tetragonal Sn2Co2Th in P4/nmm, no. 129
functional: DFT (r2SCAN)
mean Bader basin volume (Th): 23.5 Å³
mean Bader basin volume (Co): 16.1 Å³
mean Bader basin volume (Sn): 22.0 Å³

trigonal Co2RbCs3Cl8 in P-3m1, no. 164
functional: r2SCAN+U+rVV10
mean Bader basin volume (Cs): 41.7 Å³
mean Bader basin volume (Rb): 25.0 Å³
mean Bader basin volume (Co): 12.9 Å³
mean Bader basin volume (Cl): 37.1 Å³

orthorhombic MgYKSe3 in Cmcm, no. 63
functional: r2SCAN+rVV10
mean Bader basin volume (K): 22.4 Å³
mean Bader basin volume (Y): 15.3 Å³
mean Bader basin volume (Mg): 6.2 Å³
mean Bader basin volume (Se): 41.5 Å³

Ca6Au5P in Cmmm
functional: DFT (r2SCAN)
mean Bader basin volume (Ca): 13.7 Å³
mean Bader basin volume (Au): 32.5 Å³
mean Bader basin volume (P): 33.4 Å³

monoclinic Sr2N2S in C2/c, no. 15
functional: DFT (r2SCAN)
mean Bader basin volume (Sr): 18.3 Å³
mean Bader basin volume (N): 16.1 Å³
mean Bader basin volume (S): 34.3 Å³

orthorhombic Mn2VNb in Pmma, no. 51
functional: DFT (r2SCAN)
mean Bader basin volume (Nb): 15.6 Å³
mean Bader basin volume (V): 12.0 Å³
mean Bader basin volume (Mn): 14.9 Å³

tetragonal ZnCaSr in I4mm, no. 107
functional: DFT (r2SCAN)
mean Bader basin volume (Sr): 27.1 Å³
mean Bader basin volume (Ca): 24.5 Å³
mean Bader basin volume (Zn): 49.4 Å³

tetragonal ZnCaSb2 in I4/mmm, no. 139
functional: r2SCAN+rVV10
mean Bader basin volume (Ca): 14.8 Å³
mean Bader basin volume (Zn): 16.6 Å³
mean Bader basin volume (Sb): 35.0 Å³

monoclinic NpPd2Rb2Te4 in C2/m, no. 12
functional: r2SCAN+rVV10
mean Bader basin volume (Rb): 28.7 Å³
mean Bader basin volume (Pd): 21.5 Å³
mean Bader basin volume (Np): 22.0 Å³
mean Bader basin volume (Te): 40.0 Å³

trigonal Ga3Pd2 in P-3m1, no. 164
functional: DFT (r2SCAN)
mean Bader basin volume (Pd): 18.3 Å³
mean Bader basin volume (Ga): 14.8 Å³

Cs3LaU2Se9 in P-3m1
functional: r2SCAN+rVV10
mean Bader basin volume (Cs): 38.0 Å³
mean Bader basin volume (La): 21.8 Å³
mean Bader basin volume (U): 18.8 Å³
mean Bader basin volume (Se): 36.9 Å³

orthorhombic Y4LaTe5 in Immm, no. 71
functional: r2SCAN+rVV10
mean Bader basin volume (La): 24.0 Å³
mean Bader basin volume (Y): 17.5 Å³
mean Bader basin volume (Te): 41.0 Å³